DFT results

WIr2Cu (I4/mmm); PBEsol; bulk resistivity at room temperature: 10.2 micro-ohm cm
NbCd₂Ag (P4/mmm); r2SCAN; bulk resistivity at room temperature: 17.9 micro-ohm cm